Computed values

r²SCAN+SOC gives electrons in ThPtSn in F-43m (remark: The undoped crystal's own electrons and holes change the coefficient by 10 μV/K or more up to 10¹⁸ per cm³ at 600 K and up to 10¹⁹ at 900 K, and the second set's often at heavier doping and lower temperature too. Those values hang on the gap, and on giving electrons and holes the same relaxation time. HSE06 gives these bands a gap of 0.95 eV) a Seebeck coefficient α for a doping density of 1e+18/cm³ at room temperature of -566 uV/K, a Seebeck coefficient α for a doping density of 1e+19/cm³ at room temperature of -369 uV/K, a Seebeck coefficient α for a doping density of 1e+20/cm³ at room temperature of -186 uV/K and a Seebeck coefficient α for a doping density of 1e+21/cm³ at room temperature of -79 uV/K.
HSE06+SOC predicts that conduction electrons in Bi2Pt2O7 (bismuth platinate) in Fd-3m has a Seebeck coefficient α for a doping density of 1e+18/cm³ at room temperature of -742 uV/K, a Seebeck coefficient α for a doping density of 1e+19/cm³ at room temperature of -544 uV/K, a Seebeck coefficient α for a doping density of 1e+20/cm³ at room temperature of -347 uV/K and a Seebeck coefficient α for a doping density of 1e+21/cm³ at room temperature of -163 uV/K.
r²SCAN+SOC predicts that conduction electrons in F5 Tl1 Zr1 in P21/c has a Seebeck coefficient α for a doping density of 1e+18/cm³ at room temperature of -605 uV/K, a Seebeck coefficient α for a doping density of 1e+19/cm³ at room temperature of -408 uV/K, a Seebeck coefficient α for a doping density of 1e+20/cm³ at room temperature of -217 uV/K and a Seebeck coefficient α for a doping density of 1e+21/cm³ at room temperature of -75 uV/K.
HSE06+SOC gives conduction electrons in Ba2 Ni1 O6 Pt1 in P-3m1 a Seebeck coefficient α for a doping density of 1e+18/cm³ at room temperature of -676 uV/K, a Seebeck coefficient α for a doping density of 1e+19/cm³ at room temperature of -478 uV/K, a Seebeck coefficient α for a doping density of 1e+20/cm³ at room temperature of -282 uV/K and a Seebeck coefficient α for a doping density of 1e+21/cm³ at room temperature of -103 uV/K.
r²SCAN+SOC predicts that conduction electrons in cubic rubidium hexaiodostannate(IV) (remark: The undoped crystal's own electrons and holes change the coefficient by 10 μV/K or more up to 10¹⁸ per cm³ at 300 K, up to 10¹⁹ at 600 K and up to 10¹⁹ at 900 K, and the second set's often at heavier doping and lower temperature too. Those values hang on the gap, and on giving electrons and holes the same relaxation time. r2SCAN usually makes a gap too narrow. HSE06 gives these bands a gap of 0.56 eV) has a Seebeck coefficient α for a doping density of 1e+18/cm³ at room temperature of -216 uV/K, a Seebeck coefficient α for a doping density of 1e+19/cm³ at room temperature of -140 uV/K and a Seebeck coefficient α for a doping density of 1e+20/cm³ at room temperature of -42 uV/K.
HSE06+SOC gives hole transport in K2PdF6 (potassium hexafluoropalladate(IV)) in P-3m1 (remark: The holes are so heavy that they may hop rather than move in bands, which the calculation assumes) a Seebeck coefficient α for a doping density of 1e+18/cm³ at room temperature of 798 uV/K, a Seebeck coefficient α for a doping density of 1e+19/cm³ at room temperature of 599 uV/K, a Seebeck coefficient α for a doping density of 1e+20/cm³ at room temperature of 401 uV/K and a Seebeck coefficient α for a doping density of 1e+21/cm³ at room temperature of 203 uV/K.
HSE06+SOC gives conduction electrons in Ag1 Ga1 Se4 Zn2 in I-42m a Seebeck coefficient α for a doping density of 1e+18/cm³ at room temperature of -235 uV/K, a Seebeck coefficient α for a doping density of 1e+19/cm³ at room temperature of -83 uV/K and a Seebeck coefficient α for a doping density of 1e+20/cm³ at room temperature of -22 uV/K.
HSE06+SOC predicts that conduction electrons in ordered Mg0.5Zn0.5Se in P-4m2 has a Seebeck coefficient α for a doping density of 1e+18/cm³ at room temperature of -269 uV/K, a Seebeck coefficient α for a doping density of 1e+19/cm³ at room temperature of -104 uV/K and a Seebeck coefficient α for a doping density of 1e+20/cm³ at room temperature of -27 uV/K.
HSE06+SOC gives conduction electrons in B1 H1 O4 Zn2 in P21 a Seebeck coefficient α for a doping density of 1e+18/cm³ at room temperature of -398 uV/K, a Seebeck coefficient α for a doping density of 1e+19/cm³ at room temperature of -208 uV/K and a Seebeck coefficient α for a doping density of 1e+20/cm³ at room temperature of -66 uV/K.
HSE06+SOC gives hole transport in Ca1 O7 P2 Pd1 in Imma a Seebeck coefficient α for a doping density of 1e+18/cm³ at room temperature of 669 uV/K, a Seebeck coefficient α for a doping density of 1e+19/cm³ at room temperature of 471 uV/K, a Seebeck coefficient α for a doping density of 1e+20/cm³ at room temperature of 270 uV/K and a Seebeck coefficient α for a doping density of 1e+21/cm³ at room temperature of 54 uV/K.
r²SCAN+SOC gives hole transport in As2 O8 Si1 Sr1 in C2/m a Seebeck coefficient α for a doping density of 1e+18/cm³ at room temperature of 680 uV/K, a Seebeck coefficient α for a doping density of 1e+19/cm³ at room temperature of 482 uV/K, a Seebeck coefficient α for a doping density of 1e+20/cm³ at room temperature of 286 uV/K and a Seebeck coefficient α for a doping density of 1e+21/cm³ at room temperature of 105 uV/K.
r²SCAN+SOC predicts that hole transport in Cd2 H2 O6 S1 in C2/c has a Seebeck coefficient α for a doping density of 1e+18/cm³ at room temperature of 624 uV/K, a Seebeck coefficient α for a doping density of 1e+19/cm³ at room temperature of 426 uV/K, a Seebeck coefficient α for a doping density of 1e+20/cm³ at room temperature of 236 uV/K and a Seebeck coefficient α for a doping density of 1e+21/cm³ at room temperature of 89 uV/K.
r²SCAN+SOC gives holes in C12H18BaN8O10 in C2 a Seebeck coefficient α for a doping density of 1e+18/cm³ at room temperature of 722 uV/K, a Seebeck coefficient α for a doping density of 1e+19/cm³ at room temperature of 524 uV/K, a Seebeck coefficient α for a doping density of 1e+20/cm³ at room temperature of 324 uV/K and a Seebeck coefficient α for a doping density of 1e+21/cm³ at room temperature of 109 uV/K.
HSE06+SOC gives electrons in C6H5O3PSn in Cc a Seebeck coefficient α for a doping density of 1e+18/cm³ at room temperature of -676 uV/K, a Seebeck coefficient α for a doping density of 1e+19/cm³ at room temperature of -478 uV/K, a Seebeck coefficient α for a doping density of 1e+20/cm³ at room temperature of -284 uV/K and a Seebeck coefficient α for a doping density of 1e+21/cm³ at room temperature of -108 uV/K.
r²SCAN+SOC predicts that hole transport in As1 Co1 Ti1 in Pnma (remark: The undoped crystal's own electrons and holes change the coefficient by 10 μV/K or more up to 10²¹ per cm³ at 300 K, up to 10²¹ at 600 K and up to 10²¹ at 900 K, and the second set's often at heavier doping and lower temperature too. Those values, of which some even have their sign reversed, hang on the overlap, and on giving electrons and holes the same relaxation time. r2SCAN can close a real gap. HSE06 gives these bands no gap) has a Seebeck coefficient α for a doping density of 1e+18/cm³ at room temperature of -4 uV/K, a Seebeck coefficient α for a doping density of 1e+19/cm³ at room temperature of -3 uV/K, a Seebeck coefficient α for a doping density of 1e+20/cm³ at room temperature of 6 uV/K and a Seebeck coefficient α for a doping density of 1e+21/cm³ at room temperature of 54 uV/K.
r²SCAN+SOC predicts that conduction electrons in C12H10Cl2HgN2O4 in P-1 (remark: The electrons are so heavy that they may hop rather than move in bands, which the calculation assumes) has a Seebeck coefficient α for a doping density of 1e+18/cm³ at room temperature of -655 uV/K, a Seebeck coefficient α for a doping density of 1e+19/cm³ at room temperature of -457 uV/K, a Seebeck coefficient α for a doping density of 1e+20/cm³ at room temperature of -259 uV/K and a Seebeck coefficient α for a doping density of 1e+21/cm³ at room temperature of -81 uV/K.
HSE06+SOC predicts that hole transport in grumiplucite (Bi2HgS4) has a Seebeck coefficient α for a doping density of 1e+18/cm³ at room temperature of 442 uV/K, a Seebeck coefficient α for a doping density of 1e+19/cm³ at room temperature of 252 uV/K, a Seebeck coefficient α for a doping density of 1e+20/cm³ at room temperature of 109 uV/K and a Seebeck coefficient α for a doping density of 1e+21/cm³ at room temperature of 83 uV/K.
HSE06+SOC gives conduction electrons in Cd1 F6 Pd1 in R-3 a Seebeck coefficient α for a doping density of 1e+18/cm³ at room temperature of -735 uV/K, a Seebeck coefficient α for a doping density of 1e+19/cm³ at room temperature of -537 uV/K, a Seebeck coefficient α for a doping density of 1e+20/cm³ at room temperature of -339 uV/K and a Seebeck coefficient α for a doping density of 1e+21/cm³ at room temperature of -152 uV/K.
HSE06+SOC gives hole transport in Mg2 O1 Se1 in Pmmn a Seebeck coefficient α for a doping density of 1e+18/cm³ at room temperature of 612 uV/K, a Seebeck coefficient α for a doping density of 1e+19/cm³ at room temperature of 413 uV/K, a Seebeck coefficient α for a doping density of 1e+20/cm³ at room temperature of 218 uV/K and a Seebeck coefficient α for a doping density of 1e+21/cm³ at room temperature of 44 uV/K.
HSE06+SOC predicts that holes in LiScS2 in R-3m has a Seebeck coefficient α for a doping density of 1e+18/cm³ at room temperature of 555 uV/K, a Seebeck coefficient α for a doping density of 1e+19/cm³ at room temperature of 363 uV/K, a Seebeck coefficient α for a doping density of 1e+20/cm³ at room temperature of 199 uV/K and a Seebeck coefficient α for a doping density of 1e+21/cm³ at room temperature of 72 uV/K.
r²SCAN+SOC predicts that conduction electrons in ordered W0.5Mo0.5Se2 in P-6m2 (remark: The undoped crystal's own electrons and holes change the coefficient by 10 μV/K or more up to 10¹⁸ per cm³ at 900 K, and the second set's often at heavier doping and lower temperature too. Those values hang on the gap, and on giving electrons and holes the same relaxation time. r2SCAN usually makes a gap too narrow. HSE06 gives these bands a gap of 1.27 eV) has a Seebeck coefficient α for a doping density of 1e+18/cm³ at room temperature of -597 uV/K, a Seebeck coefficient α for a doping density of 1e+19/cm³ at room temperature of -400 uV/K, a Seebeck coefficient α for a doping density of 1e+20/cm³ at room temperature of -217 uV/K and a Seebeck coefficient α for a doping density of 1e+21/cm³ at room temperature of -75 uV/K.
r²SCAN+SOC gives conduction electrons in Ag1 O6 Sb1 Sr2 in P21/c (remark: The undoped crystal's own electrons and holes change the coefficient by 10 μV/K or more up to 10¹⁸ per cm³ at 900 K, and the second set's often at heavier doping and lower temperature too. Those values hang on the gap, and on giving electrons and holes the same relaxation time. r2SCAN usually makes a gap too narrow. HSE06 gives these bands a gap of 2.50 eV) a Seebeck coefficient α for a doping density of 1e+18/cm³ at room temperature of -750 uV/K, a Seebeck coefficient α for a doping density of 1e+19/cm³ at room temperature of -551 uV/K, a Seebeck coefficient α for a doping density of 1e+20/cm³ at room temperature of -353 uV/K and a Seebeck coefficient α for a doping density of 1e+21/cm³ at room temperature of -157 uV/K.
r²SCAN+SOC predicts that conduction electrons in Ba1 Mg1 P2 Sr1 in Cmc21 has a Seebeck coefficient α for a doping density of 1e+18/cm³ at room temperature of -436 uV/K, a Seebeck coefficient α for a doping density of 1e+19/cm³ at room temperature of -244 uV/K, a Seebeck coefficient α for a doping density of 1e+20/cm³ at room temperature of -98 uV/K and a Seebeck coefficient α for a doping density of 1e+21/cm³ at room temperature of -44 uV/K.
r²SCAN+SOC predicts that conduction electrons in Mg(BF4)2 (magnesium fluoroborate) in C2/m has a Seebeck coefficient α for a doping density of 1e+18/cm³ at room temperature of -434 uV/K, a Seebeck coefficient α for a doping density of 1e+19/cm³ at room temperature of -241 uV/K and a Seebeck coefficient α for a doping density of 1e+20/cm³ at room temperature of -84 uV/K.
HSE06+SOC predicts that hole transport in TiS3 (titanium trisulphide) in Cmcm has a Seebeck coefficient α for a doping density of 1e+18/cm³ at room temperature of 464 uV/K, a Seebeck coefficient α for a doping density of 1e+19/cm³ at room temperature of 270 uV/K, a Seebeck coefficient α for a doping density of 1e+20/cm³ at room temperature of 106 uV/K and a Seebeck coefficient α for a doping density of 1e+21/cm³ at room temperature of 56 uV/K.
r²SCAN+SOC gives hole transport in O5 Pr2 S2 Ti2 in I4/mmm (remark: The undoped crystal's own electrons and holes change the coefficient by 10 μV/K or more up to 10¹⁸ per cm³ at 900 K, and the second set's often at heavier doping and lower temperature too. Those values hang on the gap, and on giving electrons and holes the same relaxation time. r2SCAN usually makes a gap too narrow. In the DFT code and without spin-orbit coupling, HSE06 gives these bands a gap of 2.05 eV) a Seebeck coefficient α for a doping density of 1e+18/cm³ at room temperature of 483 uV/K, a Seebeck coefficient α for a doping density of 1e+19/cm³ at room temperature of 285 uV/K, a Seebeck coefficient α for a doping density of 1e+20/cm³ at room temperature of 104 uV/K and a Seebeck coefficient α for a doping density of 1e+21/cm³ at room temperature of 39 uV/K.
r²SCAN+SOC predicts that hole transport in Cu1 Er1 S3 Sr1 in Cmcm has a Seebeck coefficient α for a doping density of 1e+18/cm³ at room temperature of 531 uV/K, a Seebeck coefficient α for a doping density of 1e+19/cm³ at room temperature of 337 uV/K, a Seebeck coefficient α for a doping density of 1e+20/cm³ at room temperature of 174 uV/K and a Seebeck coefficient α for a doping density of 1e+21/cm³ at room temperature of 71 uV/K.
HSE06+SOC gives hole transport in rhombohedral double perovskite Ba2BiSbO6 a Seebeck coefficient α for a doping density of 1e+18/cm³ at room temperature of 615 uV/K, a Seebeck coefficient α for a doping density of 1e+19/cm³ at room temperature of 417 uV/K, a Seebeck coefficient α for a doping density of 1e+20/cm³ at room temperature of 227 uV/K and a Seebeck coefficient α for a doping density of 1e+21/cm³ at room temperature of 67 uV/K.
HSE06+SOC gives electrons in LiGaMo2O8 in P-1 (remark: The electrons are so heavy that they may hop rather than move in bands, which the calculation assumes) a Seebeck coefficient α for a doping density of 1e+18/cm³ at room temperature of -744 uV/K, a Seebeck coefficient α for a doping density of 1e+19/cm³ at room temperature of -545 uV/K, a Seebeck coefficient α for a doping density of 1e+20/cm³ at room temperature of -347 uV/K and a Seebeck coefficient α for a doping density of 1e+21/cm³ at room temperature of -151 uV/K.
HSE06+SOC gives conduction electrons in Ag4 Se4 Zr1 in I-42m a Seebeck coefficient α for a doping density of 1e+18/cm³ at room temperature of -360 uV/K, a Seebeck coefficient α for a doping density of 1e+19/cm³ at room temperature of -174 uV/K and a Seebeck coefficient α for a doping density of 1e+20/cm³ at room temperature of -51 uV/K.
HSE06+SOC gives electrons in Cu2InAlTe4 in I-42m a Seebeck coefficient α for a doping density of 1e+18/cm³ at room temperature of -380 uV/K, a Seebeck coefficient α for a doping density of 1e+19/cm³ at room temperature of -189 uV/K, a Seebeck coefficient α for a doping density of 1e+20/cm³ at room temperature of -60 uV/K and a Seebeck coefficient α for a doping density of 1e+21/cm³ at room temperature of -23 uV/K.
r²SCAN+SOC predicts that hole transport in AgBO2 (silver metaborate) in C2/c has a Seebeck coefficient α for a doping density of 1e+18/cm³ at room temperature of 654 uV/K, a Seebeck coefficient α for a doping density of 1e+19/cm³ at room temperature of 456 uV/K, a Seebeck coefficient α for a doping density of 1e+20/cm³ at room temperature of 262 uV/K and a Seebeck coefficient α for a doping density of 1e+21/cm³ at room temperature of 101 uV/K.